DFT results

Calculations on a Ge dangling bond (backed by three O) with As in place of the Ge near the interface of GeO2 on Ge(001) (3.6 Å into the amorphous GeO2 from interface 2) with HISS (remark: one site in one model; shallow levels aren't counted) yield a stable charge state throughout the Ge band gap of 0.00 e.